Computed values

Q: What does r2SCAN ΔSCF on r2SCAN+rVV10 geometries give for a surface Ti atom (bonded to 3 O, and to N of the adsorbate; 0.6 Å above the adsorbate-free surface's top heavy atom) beside intact adsorbed NH2 on TiN(111), with a full layer of O in the places of the next N, and H on one O in three (coverage 1.08 per nm²) (remark: its lab check passed, but had no case like this; an idealized termination; at best metastable, as a reacted form is lower; a bond of the surface opens)?
A: The core-level Ti 2p3/2 binding-energy shift (relative to the substrate's own line) is 1.15 eV, the initial-state part of the Ti 2p3/2 shift (relative to the substrate's own line) is 1.25 eV and the final-state (screening) part of the Ti 2p3/2 shift (relative to the substrate's own line) is -0.10 eV.

Q: What does PBEsol ΔSCF on r2SCAN+rVV10 geometries give for a Ti atom (in Cl3Ti; bonded to 3 Cl, and to 2 Si and 2 Ti of the surface) of reacted TiCl4 (split into Cl3Ti (on Si and Ti) and Cl (on Ti)) on bare, unpassivated (001) surface of the C54 polymorph of TiSi₂ (surface coverage 0.64 nm⁻²) (remark: its lab check passed, but had no case like this; the thin slab distorts; the surface is metastable, as it has a lower form; other products may be lower; less sure for a transition metal in a compound)?
A: The core-level Ti 2p3/2 binding-energy shift (relative to the substrate's own line) is 1.00 eV.